{"formula": "Co5Pt2", "sg": "C2/m", "xc": "r²SCAN", "density of states within about 0.2 eV of the Fermi level [states/eV per atom]": 0.812, "spin polarisation near the Fermi level [%]": -66.13, "largest spin moment on one atom [μB]": 2.043}
{"formula": "Fe4MoTa", "sg": "F-43m", "case": "Mn(Mo), 1/4 substitution", "xc": "SevenNet-0 (machine-learned potential)", "substitution energy [eV]": 0.61}
{"formula": "ilmenite-type MnNaCl3", "xc": "SCAN", "largest spin moment on one atom [μB]": 4.520}
{"formula": "GeS2", "sg": "P4_2/nmc", "case": "Rh(Ge), 1/8 substitution", "xc": "rVV10", "remark": "doubtful", "net spin moment of the cell [μB]": 0.107, "largest spin moment on one atom [μB]": 0.025}
{"formula": "Bi2CaLi2Na2(11-20) slab", "sg": "R-3m", "case": "t_film = 7.4 Å", "xc": "HSE06", "theoretical smallest direct gap [eV]": 0.937}
{"formula": "RhSbO4", "sg": "P21/c", "case": "(010) surface, 9.2 Å film", "xc": "PBEsol", "electron affinity [eV]": 6.00}
{"formula": "Cd5Hg7S12", "sg": "Pm", "xc": "WC", "theoretical band gap [eV]": 0.21}
{"formula": "AlFeLa2O6", "sg": "C2/m", "xc": "HSE06", "remark": "not the ground state", "lattice constant a [Å]": 9.436, "lattice constant b [Å]": 5.437, "lattice constant c [Å]": 5.484}
{"formula": "InGa2Al3P6", "sg": "P3m1", "case": "neutral Ga-on-P antisite (next to 4 Ga), 48-atom cell, from the pure elements", "xc": "WC", "remark": "doubtful: it includes the strain energy of another functional's geometry", "formation energy [eV]": 2.12}
{"formula": "B2 PdCu", "sg": "Pm-3m", "case": "Sb substituting for Pd, 1 in 16", "xc": "HSE06", "remark": "doubtful", "density of states within about 0.4 eV of the Fermi level [states/eV per atom]": 0.196}
{"formula": "Al8Mo3(100) slab", "sg": "C2/m", "case": "t_film = 13.5 Å", "xc": "LDA", "work function [eV]": 4.26}
{"formula": "Ir3VCa2", "sg": "P6_3/mmc", "case": "Ti(V), 1/6 substitution", "xc": "HSE06", "remark": "doubtful: it includes the strain energy of another functional's geometry", "substitution energy [eV]": -0.85}
{"formula": "SnMg4Te4Se", "sg": "Cm", "xc": "PET-OMat-S (machine-learned potential)", "volume [Å³/atom]": 34.9}
{"formula": "PtNi5", "sg": "P-3m1", "case": "(10-10) surface, 4.4 Å film", "xc": "PBEsol", "work function [eV]": 5.06}
{"formula": "akimotoite (MgSiO3)", "sg": "R-3", "case": "Rh(Mg), 1/14 substitution", "xc": "MACE-MPA-0 (machine-learned potential)", "substitution energy [eV]": 6.11}
{"formula": "Al4NiPtIr2", "sg": "P4mm", "case": "V(Al)⁰ (next to 6 Al, 4 Ir and 4 Pt), 32-atom cell, chemical potentials of the pure elements", "xc": "PET-OMat-S (machine-learned potential)", "formation energy [eV]": 1.90}